Simulation summary

At the DFT-PBEsol level, the (110) Sn₃AsTe₂ surface (I4/mmm) (6.1 Å thick film) shows a vacuum work function of 4.38 eV.
At the MACE-MPA-0 (machine-learned potential) level, ZnHgGe2P2As2 (P1) shows a heat of formation of -0.07 eV per atom.
At the r2SCAN+rVV10 level, NiAsS (P2₁3) shows a density of electronic states g(E) within roughly 0.4 eV on either side of the Fermi level of 0.493 states/eV per atom.
At the PET-OMat-S (machine-learned potential) level, neutral interstitial P in Al₃In₂P₄Sb (Cm) (30-atom cell, chemical potentials of the pure elements) shows a formation energy of 2.22 eV.